Computed values

Formula  Space group  System  Method  Remark  Result
Ba2TiSnO6  Pmm2  -  GGA-PBE  -  a-axis lattice constant 4.101 Å; unit-cell parameter b 8.153 Å; c-axis lattice parameter 4.179 Å; crystal density 6.384 g cm⁻³; average nearest-neighbor distance 2.153 Å; shortest O–neighbor distance in the first coordination shell 1.825 Å
Ag$_2$In$_3$  C2/m  -  GGA-PBEsol  doubtful: the k-mesh, or the interpolation on it, may be too coarse  density of states N(E) averaged over approximately E$_F$ ± 0.2 eV 0.359 states/eV per atom
Ba$_3$O$_2$Se  I4/mmm  -  DFT-LDA  doubtful  harmonic average of the effective mass of holes over crystal directions 0.389 m0
Mg3CdHgSSe4  Pm  +1.2% biaxial strain in the (001) plane  GGA-PBEsol  -  maximum distance from Cd to its first-shell neighbors 2.646 Å; perpendicular strain ε$_⊥$ along the (001) normal -1.072 %
ordered Mg$_{0.2}$Zn$_{0.8}$O  I-4m2  -  rigid-ion Morse (force field)  -  K$_0$ 145 GPa
ordered In$_{0.5}$Al$_{0.5}$P  P3m1  -  GGA-PBEsol  without LO-TO splitting  top zone-centre optical mode 411 1/cm
PdNiSn2  Pmc21  +1.5% uniaxial strain along [010]  GGA-PBEsol  -  density of states N(E) averaged over approximately E$_F$ ± 0.2 eV 0.279 states/eV per atom; σ$_{uniaxial}$ (tensile > 0) 0.871 GPa
ScIn$_3$O$_6$  R3  uniaxially strained by -1% along [0001]  GGA-PBEsol  -  a-axis lattice constant 5.478 Å; c-axis lattice parameter 14.36 Å; crystal density 6.479 g cm⁻³; average nearest-neighbor distance 2.103 Å; shortest In–neighbor distance in the first coordination shell 2.125 Å; maximum distance from In to its first-shell neighbors 2.271 Å